With PBEsol ΔSCF on r²SCAN+rVV10 geometries, we obtain for a Cl atom (bonded to B, and to Zr of the surface; one of 2 alike) of intact adsorbed BCl3 on bare monoclinic ZrO2(-111) (coverage 0.75 per nm²) (remark: not checked against measurements) a chemical shift ΔEb of the chlorine 2p3/2 binding energy relative to chlorine bonded to boron in BCl₃ vapour of -2.85 eV.
Calculations on a Cl atom (bonded to 3 Ir of the surface) of the adsorbed product of the step MoCl4* → MoCl3* + Cl* (earlier: MoCl5 dissociates at its bond to Cl) on pristine iridium (111) substrate (θ = 0.98 nm⁻²) with RPBE ΔSCF on r²SCAN+rVV10 geometries (remark: not checked against measurements; the product may have lower forms) yield a BE(Cl 2p3/2) + Φ(adsorbate-free surface) − BE(Cl 2p3/2, Cl bonded to H in HCl gas) of -3.31 eV.
Calculations on a Cl atom (bonded to W, and to Al of the surface; Cl-W 2.47 Å, Cl-surface Al 2.34 Å; one of 2 alike) of intact adsorbed WCl6 on bare NiAl(110) (coverage 1.08 per nm²) with r²SCAN ΔSCF on r²SCAN+rVV10 geometries (remark: not checked against measurements; partly dissociated, with a bond stretched by over 18%; may be in another magnetic state; at best metastable, as a reacted form is lower) yield a BE(Cl 2p3/2) + Φ(adsorbate-free surface) − BE(Cl 2p3/2, Cl bonded to W in WCl₆ gas) of -2.18 eV, a Cl 2p3/2 BE shift, initial-state part (adsorbate-free surface WF added, reference: Cl bonded to W in gas-phase WCl₆) of -0.14 eV and an electronic relaxation part of the work-function-corrected chlorine 2p3/2 XPS shift vs. Cl attached to W in WCl₆ vapour (Φ of the adsorbate-free surface added) of -2.04 eV.
Calculations on a Cl atom (bonded to 2 La of the surface; accepting 3 H bonds from O) of reacted SiMe3Cl (split into C3H9Si (on O) and Cl (on La)) on hydroxylated hexagonal La2O3(0001), with 10.0 OH per nm² (coverage 0.83 per nm²) with HSE06 ΔSCF on r²SCAN+rVV10 geometries (remark: not checked against measurements; one of several forms of this termination; the surface is metastable, as it has a lower form; other products may be lower; a little less sure, as it converged slowly) yield a core-level shift (CLS) of Cl 2p3/2 with respect to Cl bound to Si in the free chlorotrimethylsilane molecule of -3.91 eV.